[r²SCAN] V2N (Pbcn): volume per atom = 10 Å³/atom